First-principles data

8H-silicon carbide was studied in GFN1-xTB (tight binding), where its calculated band gap Eg equals 2.16 eV. Experiment gives it a band gap of 2.86 eV (8H, indirect, exciton gap).
Cs2NaScH6 in Fm-3m was studied in HSE06 hybrid DFT, where its calculated band gap Eg equals 4.21 eV.
Within DFT-LDA, HgScAu2Si2 in P-6m2 (+3% biaxial strain in the (0001) plane) is found to have a calculated band gap Eg of 0.00 eV.
Ba4SeTe3 in Cmmm (+1.6% biaxial strain in the (001) plane, other dimensions held) was studied in revM11, where its calculated band gap Eg equals 6.76 eV.
Within HSE06 hybrid DFT, MgLaPt in P4/nmm is found to have a calculated band gap Eg of 0.00 eV.
ZrSnSSe3 in P3m1 was studied in vdW-DF, where its calculated band gap Eg equals 0.63 eV.
Pt2CuZn in Cmmm was studied in HSE06 hybrid DFT, where its calculated band gap Eg equals 0.00 eV.
Within HSE06 hybrid DFT, K2NaH2F in Cm (+1.2% biaxial strain in the (001) plane) is found to have a calculated band gap Eg of 4.32 eV.